DFT results

| compound | space group | functional | remark | formation energy [eV atom⁻¹] |
|---|---|---|---|---|
| Pb4Sn4SeS5Te2 | Fmm2, no. 42 | BEEF-vdW | - | -0.47 |
| benitoite-type BaSi4O9 | - | OFR2 | doubtful: it includes the strain energy of another functional's geometry | -2.87 |